At the r2SCAN + one-dimensional multiphonon theory with HSE06 coupling level, a boron-on-nitrogen antisite in h-BN (space group P63/mmc) (net magnetization 1 μB (q = +1), 0 μB (q = 0)) (remark: one vibration describes it poorly; depends on where the coupling is taken; such values missed their lab check badly, and real capture can be far faster) shows a direct multiphonon capture cross-section at 300 K (hole capture at charge 0) of 7.8e-17 cm².

According to PBEsol ΔSCF on r2SCAN geometries, the gallium–silicon complex (Ga_Ge–Si_Ge) in tetragonal GeO2 (charge -1, atom: Si with 6 O at 1.75 to 1.86 Å, part of the defect) (remark: such values missed their lab check; the frozen core may make Si's shifts 10 to 20% too large) has a core-level Si 2p binding-energy shift (relative to Si on Ge's site at charge 0) of -0.47 eV.

At the DFT (PBEsol) level, antipolar Pbca-ZrO2 with 12.5% of the host cations replaced by aluminum and 6.25% by tungsten (fully relaxed, single Zr26Al4W2O64 SQS) (remark: not checked against measurements) shows a shortest edge of the pseudocubic cell of 4.966 Å, a middle edge of the pseudocubic cell of 5.030 Å and a longest edge of the pseudocubic cell of 5.191 Å.

According to hybrid DFT (HSE06), a Si vacancy near the HfO2/Si(001) interface (8.5 Å into the Si from interface 2, the lower (001) face of Si against HfO2, at a site bonded to 4 Si) (remark: one site in one model; one charge is only metastable; a nearby site is lower; a lower state of another sort isn't counted; this method missed its lab check) has a vertical level above valence band of Si (charge +2 to +1) of -0.01 eV, a relaxation energy after the vertical transition (charge +2 to +1) of 0.22 eV, a vertical level above valence band of Si (charge +1 to +2) of -0.41 eV, a relaxation energy after the vertical transition (charge +1 to +2) of 0.19 eV and a mass-weighted displacement ΔQ between the charge states (+2/+1) of 4.6 amu^½ Å.

According to G0W0@ωB97X-D3(BJ)//ωB97X-D3(BJ), gaseous MgCl(NEt2) (name: chloro(diethylamido)magnesium) (remark: not checked against measurements) has a binding energy of occupied level 2 (counted from the highest, with levels of like energy grouped) of 10.9 eV, a binding energy of occupied level 3 (counted from the highest, with levels of like energy grouped) of 11.3 eV, a binding energy of occupied level 4 (counted from the highest, with levels of like energy grouped) of 12.2 eV, a binding energy of occupied level 5 (counted from the highest, with levels of like energy grouped) of 12.4 eV, a binding energy of occupied level 6 (counted from the highest, with levels of like energy grouped) of 12.5 eV and a binding energy of occupied level 7 (counted from the highest, with levels of like energy grouped) of 13.4 eV.

According to RPBE//rev-vdW-DF2, the decomposition of N2H4* to NH2NH* + H* over Rh(111) in the presence of coadsorbed cyclopentadienyl (Cp) at 1.9 nm⁻² (in-plane cell area 1.57 nm²) (remark: any barrier to entering the layer is left out) has an energy of the transition state relative to the gas-phase reactant of 0.66 eV.

At the r2SCAN+rVV10 level, a slab of Pca2_1 HfO2(001) in contact on both sides with the Si face of short-circuited MoSi2(001) electrodes (8 cation planes thick, tetragonal MoSi2 strained to fit the film, abrupt single-domain model, polarization counted from cubic fluorite, polarized from bottom to top, with one O moved from the film's outermost layer into the electrode at the top interface, one per 52 Å², neutral cell, planes counted from the interface that the polarization points away from) (remark: not checked against measurements) shows a density of states at the Fermi level in cation plane 7 of 0.0066 per eV per cation and a density of states at the Fermi level in cation plane 8 of 0.12 per eV per cation.

At the HSE06 on r2SCAN+rVV10 geometries level, co-substituted antipolar Pbca-ZrO2 with Y at a cation fraction of 6.25% and Cl at an anion fraction of 3.12% (fully relaxed, single Zr30Y2O62Cl2 SQS) (remark: not checked against measurements) shows an energy relative to the polar Pca21 phase of -10.6 meV per formula unit.

According to hybrid DFT (HSE06), Si on Se's site in alpha-GeSe (space group Pnma) (with the pure elements as reservoirs) (remark: not checked against measurements) has a formation energy with Fermi level at valence band top (charge +2) of 1.98 eV.

At the RPBE on rescaled r2SCAN geometries level, OsAl (space group Pm-3m) shows a bulk density of states at the Fermi level of 0.683 states/(eV atom).

According to HSE06 ΔSCF on r2SCAN+rVV10 geometries, a Si atom (in H4Si2; bonded to 2 H and Si, and to N of the surface; one of 2 alike) of reacted Si2H6 (split into H4Si2 (on N) and 2 × H (on Ga)) on bare GaN(10-10) surface (adsorbed at a surface density of 1.01 × 10¹⁴ per cm²) (remark: its lab check passed, but had no case like this; other products may be lower) has a core-level Si 2p3/2 binding energy (from the vacuum level of the adsorbate-free surface, calibrated to one measured line) of 106.08 eV.

At the PBEsol on r2SCAN geometries level, substitutional Nb on the Ta site in amorphous Ta75Si25 (average over sites) (remark: not checked against measurements; a learned potential made the glass) shows a substitution energy (against bulk Nb and bulk Ta) of -0.02 eV.

At the r2SCAN+rVV10 level, the reaction GeH3SiH3(g) + H* → SiH3* + GeH4(g) (exchange with a surface group; the molecule's Si atom gives one of its own H atoms to the leaving group, and takes the surface's) at a surface Si atom on H-terminated Si(001)-(2×1) (in-plane supercell area of 2.36 nm²) (remark: its k-points omit Γ, so the gap may be too wide) shows a highest occupied level of the slab (before the step, relative to vacuum) of -5.38 eV, a lowest unoccupied level of the slab (before the step, relative to vacuum) of -3.40 eV and a highest occupied level of the slab (after the step, with any gaseous product gone, relative to vacuum) of -5.38 eV.

According to r2SCAN+rVV10, (0001)-oriented wurtzite AlN between shorted (111)-oriented aluminum electrodes (8 cation planes thick, fcc Al strained to fit the film, abrupt single-domain model, polarized from bottom to top, with one N vacancy in the layer of cation plane 5 from the bottom, one per 58 Å², neutral cell, planes counted from the interface that the polarization points away from) (remark: not checked against measurements; an electrode reconstructed) has an out-of-plane polar cation-anion offset in cation plane 7 of 0.63 Å and an out-of-plane polar cation-anion offset in cation plane 8 of 0.66 Å.

At the DFT (PBEsol) level, the band of the rock of CH3 bonded to N (the highest in wavenumber of 3 such; 3 modes per cell) at the reacting site after the step N-H* + Hf(NMe2)4 → N-Hf(NMe2)3* + HNMe2 on NH2/NH-terminated β-Si3N4(10-10) (4.5 NH2 nm⁻², 4.5 NH nm⁻²) (in-plane cell area of 1.3 nm²) (remark: such values missed their lab check in r2SCAN+rVV10; the product may have lower forms) shows a harmonic wavenumber (intensity-weighted mean) of 1223 cm-1.

At the rev-vdW-DF2//r2SCAN+rVV10 level, the reaction O-H* + InMe3 → O-InMe2* + CH4 (first ligand exchange) on hydroxylated monoclinic ZrO2(-111) with 2.3 terminal OH, 2.3 bridging OH and 2.3 H2O per nm² (A = 1.33 nm² per surface cell) (remark: r2SCAN+rVV10 missed its lab check on barriers; other bonds change too) shows an activation barrier (from the adsorbed state) of 0.57 eV and an overall barrier (largest rise from any state to a later one, desorption included) of 0.57 eV.